crystal & space group & method & result \\
\hline
monoclinic Fe$_2$Co$_3$Al & C2/m, No. 12 & PBEsol & theoretical density 7.871 g/cm^3; mean NN distance 2.410 Å; a-axis lattice constant 8.410 Å; b-axis lattice constant 3.918 Å; c-axis length 4.836 Å; β (conventional cell) 123.4 ° \\
tetragonal Ta$_6$ZnAu & P4/mmm, No. 123 & r2SCAN & theoretical density 16.07 g/cm^3; mean NN distance 2.821 Å; a-axis lattice constant 3.359 Å; c-axis length 24.69 Å; mean distance d$_{avg}$ of the 14 nearest atoms from the Zn site 2.993 Å \\
orthorhombic Li$_6$Cu$_2$In & Immm, No. 71 & r2SCAN & theoretical density 3.384 g/cm^3; mean NN distance 2.536 Å; a-axis lattice constant 4.332 Å; b-axis lattice constant 7.833 Å; c-axis length 8.203 Å; mean distance d$_{avg}$ of the 12 nearest atoms from the Li site 2.811 Å \\
monoclinic B$_6$As$_5$Sb & Cm, No. 8 & PBEsol & theoretical density 5.419 g/cm^3; mean NN distance 2.075 Å; a-axis lattice constant 17.85 Å; b-axis lattice constant 3.433 Å; c-axis length 5.953 Å; β (conventional cell) 109.4 ° \\
AgHS & Pmc21 & PBEsol & theoretical density 4.743 g/cm^3; mean NN distance 1.732 Å; a-axis lattice constant 5.899 Å; b-axis lattice constant 4.174 Å; c-axis length 8.016 Å; mean distance d$_{avg}$ of the 4 nearest atoms from the Ag site 2.590 Å \\
monoclinic FeV$_2$TeO$_5$ & Cm, No. 8 & rVV10 & theoretical density 5.741 g/cm^3; mean NN distance 1.989 Å; a-axis lattice constant 13.17 Å; b-axis lattice constant 2.894 Å; c-axis length 5.892 Å; β (conventional cell) 109.7 ° \\
monoclinic Ag$_5$Te$_2$Cl & C2/m, No. 12 & HSE06 & theoretical density 6.354 g/cm^3; mean NN distance 2.753 Å; a-axis lattice constant 7.153 Å; b-axis lattice constant 7.297 Å; c-axis length 9.076 Å; β (conventional cell) 113.7 ° \\
tetragonal OsNi$_6$Cu & P4/mmm, No. 123 & r2SCAN & theoretical density 11.45 g/cm^3; mean NN distance 2.489 Å; a-axis lattice constant 3.545 Å; c-axis length 6.992 Å; mean distance d$_{avg}$ of the 12 nearest atoms from the Os site 2.496 Å \\